Compound	Space group	Method	Remark	Lowest zone-center optical phonon frequency (negative if imaginary) [cm^-1]
BaLi4As2	#166	SevenNet-l3i5 (machine-learned potential)	-	71.37
Ga2Ti6C	#225	DFT (PBEsol)	-	109.7
Hg4MgTe5	#160	SevenNet-l3i5 (machine-learned potential)	-	16.86
La4SSe5	#71	DFT (PBEsol)	-	19.25
TiZrAs2Te2	#44	SevenNet-l3i5 (machine-learned potential)	-	66.18
Sn2Te5	#12	SevenNet-l3i5 (machine-learned potential)	-	11.94
NiCoRu	#12	DFT (PBEsol)	-	122.8
Au4VSc	#123	DFT (PBEsol)	-	67.94
VWZr2C4	#160	PET-OMAD-S (machine-learned potential)	-	105.8
W4Ni9	R-3m	MEAM (force field)	doubtful: it relaxed to a cell whose proportions differ from the given one's by over 8%	189.1
Ga2Ag2Mg2Ba	#166	PET-OMat-S (machine-learned potential)	-	63.69
Ga4Ir2Sc3	#12	DFT (PBEsol)	-	70.94